{"formula": "RbHoS2(11-20) slab", "sg": "R-3m, no. 166", "case": "6.0 Å film", "xc": "r²SCAN", "remark": "not the ground state", "surface energy per unit area [J m⁻²]": 0.75}
{"formula": "ordered InP0.5As0.5(100) slab", "sg": "Pca21, no. 29", "case": "7.3 Å film", "xc": "HSEsol", "CBM depth below vacuum [eV]": 3.80}
{"formula": "Pd2P(110) slab", "sg": "Cmc21, no. 36", "case": "7.9 Å film", "xc": "rev-vdW-DF2", "remark": "doubtful: the cells may differ in a second way, such as a distortion that only some of them made, so their differences needn't come from the stated change", "workfunction [eV]": 4.91}
{"formula": "ordered Hf0.5Ti0.5WO4", "sg": "Immm, no. 71", "xc": "BEEF-vdW", "DOS within ~0.4 eV of E_F [states/eV per atom]": 0.352}
{"formula": "nickel aluminate", "sg": "I41/amd, no. 141", "case": "Fe(Al), 1 in 8", "xc": "HSE06", "remark": "doubtful: the cell isn't fully relaxed", "total spin magnetic moment of the cell [μ_B]": 9, "largest atomic spin magnetic moment [μ_B]": 1.736}
{"formula": "tungsten diboride", "sg": "R-3m, no. 166", "case": "B(i)^0, 36-atom cell", "xc": "HSE06", "DOS within ~0.4 eV of E_F [states/eV per atom]": 0.218}
{"formula": "TaRh(100) slab", "sg": "Pmma, no. 51", "case": "6.8 Å film", "xc": "WC", "remark": "doubtful: it includes the strain energy of another functional's geometry", "surface energy per unit area [J m⁻²]": 2.62}
{"formula": "ordered In0.5Al0.5S0.25Se0.75", "sg": "Pm, no. 6", "xc": "r²SCAN+D3(BJ)", "volume per atom [Å³/atom]": 26.2}